1. amorphous phase of In-Ga-Zn-O with 1:2:1 cation stoichiometry, Ga atom (with a share of the trapped electrons; neighbours O at 1.85, 1.92 and 1.97 Å; nearest metal Zn at 2.44 Å; 1.44 Å from the defect) at an O vacancy holding one H (charge -1; as H on metal; the missing O was bonded to 3 Ga; nearest metals Ga at 1.4 Å, Zn at 2.0 Å, Ga at 2.3 Å, Zn at 3.0 Å and Ga at 3.2 Å): HSE06 ΔSCF on r2SCAN geometries (remark: not checked against measurements; a learned potential made the glass; metals trap two of the electrons, and in HSE06 such forms are almost never as stable as charge +1; without the cell's charged background, about 0.2 eV higher per unit of positive charge) core-level Ga 2p binding-energy shift (relative to its element's mean in the defect-free film) -0.63 eV